In experiments on BN (hexagonal, P63/mmc), the formation enthalpy is -60.7 kcal/mol (298 K, combustion calorimetry).
Q: What does SevenNet-l3i5 (machine-learned potential) give for BN in Fmm2 (remark: doubtful: it includes the strain energy of another functional's geometry)?
A: The ΔE_f is -1.30 eV atom⁻¹.

Q: What does GGA-PBEsol give for orthorhombic GaAl₄As₅ (gallium aluminum arsenide) in Imm2?
A: The ΔE_f is -0.41 eV atom⁻¹.

Q: What does MACE-MPA-0 (machine-learned potential) give for orthorhombic Fe₄Co₃Ni intermetallic in Cmmm?
A: The ΔE_f is -0.02 eV atom⁻¹.

Task: estimate the LDA result for tetragonal KLi₃H₈N₄ in I4̄ (remark: doubtful: it includes the strain energy of another functional's geometry).
Answer: ΔE_f -0.63 eV atom⁻¹

Task: estimate the PET-MAD-S 1.6+D3(BJ) (machine-learned potential) result for orthorhombic AlPS₄ (aluminium thiophosphate) in P222.
Answer: ΔE_f -0.75 eV atom⁻¹

Q: What does r²SCAN give for BaCaZr2O6 in P4/mmm (remark: doubtful: it includes the strain energy of another functional's geometry)?
A: The ΔE_f is -3.52 eV atom⁻¹.

Task: estimate the optB86b-vdW result for Re2Se3Te in P-3m1.
Answer: ΔE_f 0.00 eV atom⁻¹

Task: estimate the MACE-MPA-0+D3(BJ) (machine-learned potential) result for tetragonal SiGeO₄ in P4̄2₁m.
Answer: ΔE_f -2.39 eV atom⁻¹